## (CH<sub>3</sub>)<sub>3</sub>CNH<sub>2</sub>* → CH<sub>3</sub>C(CH<sub>2</sub>)(CH<sub>3</sub>)NH<sub>2</sub>* + H* on acac-precovered Mo(110) (2.3 acac/nm²), 1.75 nm² cell, acac: acetylacetonate
RPBE//rev-vdW-DF2 results
remark: the layer has a lower arrangement that the search missed; the clean surface's cell may differ in width
energy of the transition state less that on the clean surface, both relative to the gas: 1.26 eV

## *BH<sub>2</sub>N(C(CH<sub>3</sub>)(NCH<sub>3</sub>))(CH<sub>3</sub>) → *Me-amd + *BH<sub>2</sub> over Ru(0001), Me-amd: N,N'-dimethylacetamidinate
optB88-vdW//rev-vdW-DF2 results
remark: the same calculation in rev-vdW-DF2 missed its lab check; a lower, chelated state may have been missed
activation barrier from the adsorbed reactant: 0.86 eV

## HfCp(NMe2)3 adsorbed on hydroxylated wurtzite ZnO(0001), with 5.6 bridging OH per nm², molecularly adsorbed at 0.92 per nm²
RPBE-D3//r2SCAN+rVV10 results
remark: not checked against measurements; partly dissociated, with a bond stretched by over 18%; the slab has an unscreened polarization field; a bond of the surface opens
adsorption energy (negative if bound): -2.59 eV

## Si3≡Si• dangling bond near the HfO<sub>2</sub>/Si(001) interface, 0.6 Å into the Si from interface 1, the upper (001) face of Si against HfO2, total charge 0, reaction: Si• + HCl → Si-Cl + H
HISS + transition-state theory with a kT/h prefactor results
remark: one path at one site in one model; the bonds that change differ from those named; the released atom ends up bonded, not free; not checked against measurements
log10 of the zero-point-corrected reverse rate per second (at 125 °C): -7.2
log10 of the zero-point-corrected reverse rate per second (at 400 °C): 1.3

## reaction Zr(CH3)Cp2* → Zr(CH3)(Cp)* + (Cp)* on Al-terminated D023-ZrAl3(110)
r2SCAN+rVV10//rev-vdW-DF2 results
remark: the same calculation in rev-vdW-DF2 missed its lab check; the barrier may be far too high, as the path may not begin at the reactant's lowest pose
activation barrier from the adsorbed reactant: 0.82 eV

## a-Ga<sub>2</sub>O<sub>3</sub>, O vacancy holding one H (charge +1)
r2SCAN results
remark: not checked against measurements; a learned potential made the glass; without the cell's charged background, about 0.2 eV higher per unit of positive charge; with the core hole its sign may differ; some sites include a lasting rearrangement of the glass
initial-state O 1s binding-energy shift (averaged over the O within 4 Å of the defect, relative to the same atoms without it, mean over 24 sites): 0.15 eV
initial-state O 1s binding-energy shift (averaged over the O within 4 Å of the defect, relative to the same atoms without it, lowest of 24 sites): -0.06 eV
initial-state O 1s binding-energy shift (averaged over the O within 4 Å of the defect, relative to the same atoms without it, highest of 24 sites): 0.30 eV

## monolayer of MoS<sub>2</sub> with S replaced by Cl at 8.6 per nm², recoil ejection of MoCl from the surface, outward normal kick, whole MoCl moiety with shared ligands, anchored by 3 Mo-S, 2 Mo-Cl and 2 Cl-Mo bonds, Mo 1.97 Å below the highest atom, 1.40 nm² cell, 0 K
r2SCAN+rVV10 on r2SCAN geometries results
remark: not checked against measurements
frozen-atom removal energy (to take neutral MoCl far away with every atom frozen): 9.47 eV

## wurtzite-type Al<sub>0.75</sub>Sc<sub>0.25</sub>N doped with calcium on 4.17% of the cation sites and oxygen on 4.17% of the anion sites, zero stress, single Al<sub>34</sub>Sc<sub>12</sub>Ca<sub>2</sub>N<sub>46</sub>O<sub>2</sub> SQS, homogeneous polarization switching via the nonpolar h-BN-like phase
r2SCAN results
remark: not checked against measurements
switching barrier: 135.8 meV per formula unit
energy of the reversed state relative to the start, with the dopants left in place: 12.4 meV per formula unit
spontaneous polarization (half the charge switched along c): 111.4 μC/cm²

## reaction Mo((CH3)3CN)2(N(CH3)2)2(g) + 2 SiH3N(CH3)2(g) → MoSi2(s) + 2 CH3C(CH2)CH3(g) + 4 CH3NCH2(g) + 6 H2(g) + N2(g)
optB88-vdW//rev-vdW-DF2 results
remark: this method missed its lab check, putting depositions too far uphill
electronic reaction energy: 5.62 eV
reaction free energy with each gas at 1 bar (200 °C): -2.06 eV
reaction free energy with each gas at 1 bar (300 °C): -3.41 eV
reaction free energy with each gas at 1 bar (400 °C): -4.76 eV

## cleavage of SiHCl<sub>3</sub>* into SiCl<sub>3</sub>* and H* on the (111) face of Ni/Si-terminated NiSi predosed with 0.6 iPr-dad per square nanometre, 1.54 nm² cell, iPr-dad: 1,4-diisopropyl-1,4-diazabutadiene
harmonic transition-state theory on rev-vdW-DF2 results
remark: this method missed its lab check on clean surfaces' barriers; may be too fast, as any rise to the separated fragments isn't counted
log10 of the forward rate constant in s⁻¹ (200 °C): 9.2
log10 of the forward rate constant in s⁻¹ (300 °C): 9.7
log10 of the forward rate constant in s⁻¹ (400 °C): 10.0
log10 of the reaction probability per collision from the gas (300 °C, if the layer doesn't block it): -2.0

## rutile GeO2 (space group P42/mnm), interstitial Mg, charge +2, no free-carrier scattering, 1e20 defects/cm³
r2SCAN + T-matrix and Boltzmann transport results
remark: this method missed its lab check on dopants that give free carriers; the defect's scattering is probably a little low
mean phonon-defect scattering rate (1.5 THz): 3.5 ns⁻¹
mean phonon-defect scattering rate (2 THz): 12 ns⁻¹
mean phonon-defect scattering rate (3 THz): 84 ns⁻¹
mean phonon-defect scattering rate (4 THz): 240 ns⁻¹
mean phonon-defect scattering rate (6 THz): 150 ns⁻¹
mean phonon-defect scattering rate (8 THz): 130 ns⁻¹

## clean θ-TaN(0001) (Ta-terminated), ordered monolayer of the phosphonic acid C8H19O3P (R-PO(OH)2 → RPO3H* + ½ H2, R = octyl), molecules packed at 3.84 per nm², 2 to a cell
BEEF-vdW on rev-vdW-DF2 geometries results
remark: not checked against measurements; the uncoated surface has a lower, rebuilt form; a head's P has sunk onto the metal, so it's no plain phosphonate; a packing that reacted further is lower, so the layer may not last; a proton has passed between the heads, so the equation gives their average form
reaction energy per molecule (from the uncoated surface and the gas, negative if favourable): -3.22 eV

## amorphous InZnO_x (In/Zn = 5/1), In atom (bonded to 6 O; 2.97 Å from the defect) at interstitial H (charge -1; as a hydroxyl; nearest metals Zn at 2.4 Å, In at 2.6 Å, In at 2.9 Å, In at 3.0 Å and In at 3.0 Å)
LAK on r2SCAN geometries results
remark: such values missed their lab check, which had only other elements; a learned potential made the glass; the structure isn't a minimum in HSE06; it may ionize in a larger cell; metals trap two of the electrons, and in HSE06 such forms are almost never as stable as charge +1; includes a lasting rearrangement of the glass
quadrupole coupling C_Q of ¹¹⁵In: 200 MHz

## α-beryllium oxide, diffusion of beryllium-site indium via beryllium vacancies, path: the lowest for long-range travel within one plane, charge -1
HSE06 results
remark: a rival form or path lies close; not checked against measurements
migration volume (positive if pressure raises the barrier): 3.0 Å³
slope of the migration barrier with tensile biaxial strain in the (001) plane: -107 meV/%
slope of the migration barrier with tensile strain under uniaxial stress along [100] (minimum over orientations): -84 meV/%
slope of the migration barrier with tensile strain under uniaxial stress along [100] (maximum over orientations): -8 meV/%

## Si diffusion along the coincidence interface of W(001) with TiN(001), coincidence-site match of 8:9 surface cells, θ = 45°, TiN strain -0.2%, -0.2%
r2SCAN results
remark: this method missed its lab check; an idealized interface
migration barrier of the pair of substitutional Si and a vacancy on W sites (along [010]): 3.02 eV
migration barrier of the pair of substitutional Si and a vacancy on W sites (along [-100]): 3.02 eV
migration barrier of the Si interstitial or interstitialcy (along [010]): 3.57 eV
migration barrier of the Si interstitial or interstitialcy (along [-100]): 3.46 eV

## wurtzite aluminum nitride (space group #186), Mg<sub>Al</sub>–Ge<sub>Al</sub> center, most stable configuration of each charge state
DD-r2SCAN results
remark: not checked against measurements
relaxation volume (charge 0): 4.9 Å³
slope of the formation energy with tensile biaxial strain in the (001) plane (charge 0): -106 meV/%
slope of the formation energy with tensile strain under uniaxial stress along [100] (charge 0, minimum over orientations): -42 meV/%
slope of the formation energy with tensile strain under uniaxial stress along [100] (charge 0, maximum over orientations): -35 meV/%